Simulation summary

compound; symmetry; theory; La–neighbour distance averaged over the 2 closest atoms [Å]
La3Y3Al2C2; Fmmm; r²SCAN; 2.601